Compound & Space group & Case & Theory & Remark & Result \\
\hline
hexagonal lanthanum oxide & - & v$_{O}$–H$_{i}$, charge -3, spin 1, on the O site with 4 La at a mean 2.39 Å, about C3v symmetry, nucleus: La with 1 H at 2.29 Å and 6 O at 2.39 to 3.01 Å, with the most spin, mean of 3 alike & r2SCAN on HSE06 geometries & not fully relaxed & spin-up minus spin-down electron count in the atom's Voronoi cell 0.219 electrons \\
3C-silicon carbide & - & B$_{C}$–B$_{Si}$, 3C polytype, charge -1, spin 1/2, about C3v symmetry, nucleus: C with 4 Si at 1.88 to 1.92 Å, 3.15 Å from the atom with the most spin, mean of 3 alike & r2SCAN on HSE06 geometries & - & spin-up minus spin-down electron count in the atom's Voronoi cell 0.030 electrons \\
c-silicon & - & Sn$_{Si}$–Ni$_{i}$, charge +1, spin 1/2, about Cs symmetry, nucleus: Si with 4 Si at 2.34 to 2.47 Å and 1 Ni at 2.37 Å, 2.37 Å from the atom with the most spin, mean of 2 alike & DD-PBE0 on HSE06 geometries & sensitive to the k-mesh & spin-up minus spin-down electron count in the atom's Voronoi cell 0.015 electrons \\
HfZrO4 & Pc & Mg on Hf's site next to Si on Hf's site, polar orthorhombic phase, Hf and Zr in alternate (001) planes, charge -1, spin 1/2, about C1 symmetry, nucleus: Hf with 7 O at 2.04 to 2.20 Å, 2.04 Å from the atom with the most spin & PBEsol on HSE06 geometries & this charge is never the stable one & spin-up minus spin-down electron count in the atom's Voronoi cell -0.012 electrons \\
rutile titanium dioxide & - & vanadium incorporated on the Ti sublattice, charge -1, spin 1, about D2h symmetry, nucleus: Ti with 6 O at 1.92 to 2.02 Å, 3.54 Å from the atom with the most spin, mean of 4 alike & HSE06 hybrid DFT & - & spin-up minus spin-down electron count in the atom's Voronoi cell 0.012 electrons; N$_s$↑ − N$_s$↓ in the atom's PAW sphere 0.001 electrons; p-projected spin magnetization within the atom's PAW sphere 0.001 electrons; d-orbital spin population in the atom's PAW sphere 0.012 electrons \\
2H-aluminum nitride & - & Ge$_{Al}$–O$_{N}$, charge +1, spin 1/2, about Cs symmetry, nucleus: Al with 4 N at 1.87 to 1.90 Å, 3.09 Å from the atom with the most spin, mean of 2 alike & HSE06 hybrid DFT & this charge is never the stable one & spin-up minus spin-down electron count in the atom's Voronoi cell 0.012 electrons; N$_s$↑ − N$_s$↓ in the atom's PAW sphere 0.002 electrons; p-projected spin magnetization within the atom's PAW sphere 0.003 electrons; d-orbital spin population in the atom's PAW sphere 0.002 electrons \\
diamond-cubic Ge & Fd-3m & Mn on Ge's site, at the measured lattice, charge -2, spin 5/2, about Td symmetry, nucleus: Ge with 3 Ge at 2.43 to 2.44 Å and 1 Mn at 2.46 Å, 2.46 Å from the atom with the most spin, mean of 4 alike & DD-PBE0 on HSE06 geometries & - & spin-up minus spin-down electron count in the atom's Voronoi cell 0.019 electrons \\
zincblende indium phosphide & - & N$_{P}$–v$_{In}$, charge -2, spin 1/2, about Cs symmetry, nucleus: P with 4 In at 2.56 to 2.58 Å, 4.06 Å from the atom with the most spin, mean of 2 alike & HSE06 hybrid DFT & - & spin-up minus spin-down electron count in the atom's Voronoi cell 0.039 electrons; N$_s$↑ − N$_s$↓ in the atom's PAW sphere 0.002 electrons; p-projected spin magnetization within the atom's PAW sphere 0.022 electrons \\
monoclinic HfO2 & P21/c & Sn on Hf's site next to W on Hf's site, charge -1, spin 1/2, about C1 symmetry, nucleus: W with 7 O at 2.03 to 2.18 Å, part of the defect and with the most spin & PBEsol on HSE06 geometries & this charge is never the stable one; may be spin-contaminated & spin-up minus spin-down electron count in the atom's Voronoi cell 1.105 electrons \\
β-silicon nitride & - & B$_{Si}$–Ge$_{Si}$, charge 0, spin 1/2, about Cs symmetry, nucleus: Si with 4 N at 1.72 to 1.74 Å, 3.5 Å from the atom with the most spin, mean of 2 alike & DD-PBE0 on HSE06 geometries & - & spin-up minus spin-down electron count in the atom's Voronoi cell 0.000 electrons \\
monoclinic ZrO2 & P21/c & Al on Zr's site next to Y on Zr's site, charge -1, spin 1/2, about C1 symmetry, nucleus: Y with 7 O at 2.16 to 2.57 Å, part of the defect, 2.57 Å from the atom with the most spin & HSE06 hybrid DFT & this charge is never the stable one & spin-up minus spin-down electron count in the atom's Voronoi cell 0.008 electrons; N$_s$↑ − N$_s$↓ in the atom's PAW sphere 0.001 electrons; p-projected spin magnetization within the atom's PAW sphere 0.008 electrons; d-orbital spin population in the atom's PAW sphere 0.003 electrons; atomic f spin population ρ$_f$ (PAW sphere) 0.001 electrons \\
HfSiO4 & I41/amd & N on O's site next to Y on Hf's site, charge 0, spin 1, about Cs symmetry, nucleus: Si with 3 O at 1.58 to 1.60 Å and 1 N at 1.77 Å, 1.77 Å from the atom with the most spin & r2SCAN on HSE06 geometries & - & spin-up minus spin-down electron count in the atom's Voronoi cell -0.006 electrons \\
tetragonal rutile tin dioxide & - & Ir$_{Sn}$ defect, charge +1, spin 1, about D2h symmetry, nucleus: Ir with 6 O at 1.94 to 1.97 Å, part of the defect and with the most spin & HSE06 hybrid DFT & - & spin-up minus spin-down electron count in the atom's Voronoi cell 1.223 electrons; N$_s$↑ − N$_s$↓ in the atom's PAW sphere 0.067 electrons; p-projected spin magnetization within the atom's PAW sphere 0.007 electrons; d-orbital spin population in the atom's PAW sphere 1.239 electrons \\
carbon (C) & Fd-3m & Al$_{C}$–B$_{C}$, charge +1, spin 1/2, about Cs symmetry, nucleus: Al with 3 C at 1.80 to 1.84 Å and 1 B at 1.92 Å, part of the defect, 1.84 Å from the atom with the most spin & PBEsol on HSE06 geometries & probably depends on the cell's size & spin-up minus spin-down electron count in the atom's Voronoi cell 0.041 electrons \\
alpha-alumina & - & Cl$_{O}$–Ge$_{Al}$, charge +1, spin 1/2, about C1 symmetry, nucleus: O with 1 Ge at 1.83 Å and 3 Al at 1.85 to 2.02 Å, 1.83 Å from the atom with the most spin & r2SCAN on HSE06 geometries & this charge is never the stable one & spin-up minus spin-down electron count in the atom's Voronoi cell 0.106 electrons \\
bixbyite indium oxide & - & Ge$_{In}$–Zn$_{In}$, charge +1, spin 1/2, on the In site with 6 O at a mean 2.18 Å and the In site with 6 O at a mean 2.19 Å, about C1 symmetry, nucleus: Ge with 6 O at 1.89 to 1.98 Å, part of the defect, 5.23 Å from the atom with the most spin & PBEsol on HSE06 geometries & a lower, rearranged state exists & spin-up minus spin-down electron count in the atom's Voronoi cell 0.000 electrons \\
wurtzite GaN & P63mc & F on N's site next to Mn on Ga's site, charge +1, spin 5/2, about Cs symmetry, nucleus: Ga with 4 N at 1.90 to 1.97 Å, 3.2 Å from the atom with the most spin, mean of 2 alike & DD-PBE0 on HSE06 geometries & - & spin-up minus spin-down electron count in the atom's Voronoi cell 0.012 electrons \\
Si2N2O & Cmc21 & Mn on Si's site, charge -2, spin 5/2, about C1 symmetry, nucleus: Si with 1 O at 1.64 Å and 3 N at 1.65 to 1.75 Å, 3.07 Å from the atom with the most spin & r2SCAN on HSE06 geometries & - & spin-up minus spin-down electron count in the atom's Voronoi cell 0.014 electrons \\
alpha-quartz germanium dioxide & P3$_1$21 & Y$_{Ge}$ defect, charge +2, spin 3/2, about C1 symmetry, nucleus: Ge with 4 O at 1.74 to 1.79 Å, 1.79 Å from the atom with the most spin & PBEsol on HSE06 geometries & a lower, rearranged state exists; a state with opposed spins is lower; the ground state is unsure & spin-up minus spin-down electron count in the atom's Voronoi cell -0.011 electrons \\
zinc-blende GaAs & F-43m & vanadium (V, which isn't a vacancy) on Ga's site, charge -1, spin 3/2, about C3v symmetry, nucleus: Ga with 4 As at 2.42 to 2.46 Å, 3.93 Å from the atom with the most spin, mean of 3 alike & DD-PBE0 on HSE06 geometries & - & spin-up minus spin-down electron count in the atom's Voronoi cell 0.008 electrons \\
zincblende gallium phosphide & F-43m & Pt$_{Ga}$ defect, charge +1, spin 1, about Cs symmetry, nucleus: P with 4 Ga at 2.35 to 2.36 Å, 5.96 Å from the atom with the most spin, mean of 2 alike & DD-PBE0 on HSE06 geometries & the ground state is unsure & spin-up minus spin-down electron count in the atom's Voronoi cell 0.037 electrons \\
ZrSiO4 & I41/amd & P on Si's site next to interstitial H, charge -1, spin 1/2, about C1 symmetry, nucleus: P with 1 H at 1.38 Å and 4 O at 1.58 to 1.71 Å, part of the defect, 3.83 Å from the atom with the most spin & r2SCAN on HSE06 geometries & this charge is never the stable one & spin-up minus spin-down electron count in the atom's Voronoi cell 0.010 electrons \\